Calculated properties

[DFT-PBEsol] Ir(111) with 0.25 ML of O in fcc hollows, (2×2), band of the symmetric C-H stretch of CH2 bonded to C and Ir (one mode per cell) at the reacting site after the step Pt(MeCp)Me3 → C9H15Pt* + H* (Pt(MeCp)Me3 dissociates at a C-H bond of the ring's methyl), simulation cell of 1.0 nm² (remark: not checked against measurements; the product may have lower forms): out-of-plane IR intensity per cell = 0.2 km/mol
[DFT-PBEsol] SiO2(101) (α-cristobalite, 4.9 single silanols/nm²), band of the Si-O stretch of OH bonded to Hf and Si (one mode per cell) at the reacting site before the step O-HfCl3* + O → O-HfOCl2* + Cl (earlier: HfCl4 binds at O-H and loses Cl as HCl), simulation cell of 1.6 nm² (remark: not checked against measurements; less sure, as it couples to atoms that were held; rough, from few k-points): IR band intensity per simulation cell (sum over both field directions parallel to the surface) = 480 km/mol
[r²SCAN+rVV10] β-Si3N4(0001) with 6.0 NH2 and 6.0 NH per nm², band of the N-H stretch of hydrogen-bonded NH2 bonded to Hf and Si (one mode per cell) at the reacting site after the step N-H* + HfBr4 → N-HfBr3* + HBr, 1.5 nm² cell (remark: not checked against measurements; the product may have lower forms): out-of-plane IR intensity per cell = 13 km/mol
[DFT-PBEsol] otherwise H-terminated Si(110), band of the rock of GeH3 bonded to Ge (2 modes per cell) at the reacting site after the step Ge2H6(g) → GeH3* + GeH3* (at two bonded surface atoms (bare Si and bare Ge)), simulation cell of 1.3 nm² (remark: not checked against measurements; the product may have lower forms): out-of-plane IR intensity per cell = 0.7 km/mol